Q: What does SevenNet-0 (machine-learned potential) give for Rh4CoAl5 (P4/mmm)?
A: The shear modulus (Hill average) is 47.05 GPa, the Young's modulus (Hill average) is 130.3 GPa, the elastic constant C11 is 234.4 GPa, the elastic constant C12 is 165.8 GPa, the elastic constant C13 is 166.9 GPa and the elastic constant C33 is 222.4 GPa.

Q: What does SevenNet-0 (machine-learned potential) give for Mg4CuGa (C2/c)?
A: The shear modulus (Hill average) is 9.80 GPa, the Young's modulus (Hill average) is 27.16 GPa, the Poisson's ratio (Hill average) is 0.385, the longitudinal speed of sound in a polycrystal is 4.053 km/s, the transverse speed of sound in a polycrystal is 1.750 km/s and the elastic Debye temperature is 217.1 K.

Task: estimate the PET-OMat-S (machine-learned potential) result for V2Ni8AlGa (P-1).
Answer: shear modulus (Hill average) 68.52 GPa, Young's modulus (Hill average) 182.7 GPa, highest zone-centre vibration of the computed cell 376.1 cm⁻¹, energy of mixing from VNi4Al and VNi4Ga in the C2/m structure -1.232 meV/atom, Poisson's ratio (Hill average) 0.334 and longitudinal speed of sound in a polycrystal 5.853 km/s

Q: What does MACE-MPA-0 (machine-learned potential) give for CsK2OsO4 (I-4m2)?
A: The shear modulus (Hill average) is 9.08 GPa, the Young's modulus (Hill average) is 24.79 GPa, the elastic constant C11 is 52.14 GPa, the elastic constant C12 is 48.29 GPa, the elastic constant C13 is 20.49 GPa and the elastic constant C33 is 28.38 GPa.